{"compound": "gaseous ZnClBr", "system": "name: bromochlorozinc", "method": "ωB97M-V//ωB97X-D3(BJ)", "Br 4p AO contribution to the ionized MO (vertical ionization) [%]": 93, "Cl 3p AO contribution to the ionized MO (vertical ionization) [%]": 5, "RMS radius of the vertically ionized orbital [Å]": 1.6}